With DFT (PBE), we obtain for an isolated sheet of BiSb₃Se₂Te₄ an IP of 5.11 eV.
With r²SCAN+D3(BJ), we obtain for an isolated sheet of BiSbSe₂Te an IP of 5.80 eV.
With DFT (PBE), we obtain for an isolated sheet of ScSbSe₂Te (strained +1% along both in-plane axes) (remark: doubtful) an IP of 6.06 eV.
With PBE0@PBE, we obtain for an isolated sheet of Sb₄Se₅S an IP of 6.36 eV.
With DFT (r2SCAN), we obtain for an isolated sheet of GaGe₂SbS₅ (remark: doubtful) an IP of 5.00 eV.
With PBE+D3(BJ), we obtain for an isolated sheet of GaTe (strained +1.5% along both in-plane axes) an IP of 5.27 eV.
With DFT (PBEsol), we obtain for an isolated sheet of GaS an IP of 6.25 eV.
Calculations on a sheet of BiSbGa2Te6 (+6% biaxial strain in its plane) with DFT (LDA) (remark: doubtful) yield an IP of 5.27 eV.
Calculations on an isolated sheet of WSeS with LAK (remark: doubtful) yield an IP of 5.38 eV.
With DFT (PBE), we obtain for an isolated sheet of Ge₅SiP₆ an IP of 5.63 eV.
Calculations on an isolated sheet of ZrNBr (strained +2% along both in-plane axes) with DFT (LDA) yield an IP of 6.71 eV.
With HSEsol, we obtain for an isolated sheet of YCl₃ an IP of 9.36 eV.
Calculations on an isolated sheet of ZnGeBr₅Cl with DFT (LDA) yield an IP of 7.17 eV.
With HSEsol, we obtain for an isolated sheet of ZrSe₂ (lattice fixed to that of SnSe₂) an IP of 6.23 eV.
Calculations on an isolated sheet of MoSTe with DFT (PBE) (remark: doubtful) yield an IP of 4.39 eV.
Calculations on an isolated sheet of Mo₂SSe₃ (strained -0.75% along both in-plane axes) with rSCAN (remark: doubtful) yield an IP of 5.88 eV.
Calculations on an isolated sheet of CdCl₂ with DFT (r2SCAN) yield an IP of 8.39 eV.
Calculations on an isolated sheet of WS₂ (strained +4% along both in-plane axes) with DFT (r2SCAN) yield an IP of 5.65 eV.
With DFT (LDA), we obtain for an isolated sheet of MoS₂ (strained +2.4% along both in-plane axes) an IP of 5.85 eV.
With hybrid DFT (HSE06), we obtain for an isolated sheet of ScSbSeTe₂ (strained +4% along both in-plane axes) (remark: doubtful) an IP of 5.93 eV.
Calculations on an isolated sheet of In₅GaTe₄Se₂ (strained +3% along both in-plane axes) with DFT (PBEsol) yield an IP of 5.45 eV.
Calculations on an isolated sheet of Sb₂Se₃ (strained -2% along both in-plane axes) with PBEsol+D3 yield an IP of 5.02 eV.
With hybrid DFT (HSE06), we obtain for a sheet of As4S3Se3 an IP of 5.85 eV.
Calculations on an isolated sheet of BiSbSeTe₂ with DFT (r2SCAN) (remark: doubtful) yield an IP of 5.78 eV.
Calculations on an isolated sheet of MnI₂ with hybrid DFT (HSE06) yield an IP of 6.80 eV.
Calculations on an isolated sheet of Sn₃S₄Se₂ with DFT (PBE) (remark: doubtful) yield an IP of 6.10 eV.
With HSE06@PBE, we obtain for an isolated sheet of WTe₂ an IP of 4.81 eV.
With r²SCAN+rVV10, we obtain for an isolated sheet of WSeTe (strained +1% along both in-plane axes) (remark: doubtful) an IP of 5.53 eV.
Calculations on an isolated sheet of HSnPO₃ with HSEsol yield an IP of 6.80 eV.
Calculations on a sheet of Ti4SeS7 (+1.5% uniaxial strain along a shortest lattice vector, other dimensions held) with DFT (PBEsol) (remark: doubtful: the cells may differ in a second way, such as a distortion that only some of them made, so their differences needn't come from the stated change) yield an IP of 5.69 eV.
Calculations on an isolated sheet of ZrTiSn₂S₈ (strained -1.5% along both in-plane axes) with DFT (PBE) yield an IP of 6.36 eV.
Calculations on an isolated sheet of PbO with DFT (PBE) yield an IP of 4.70 eV.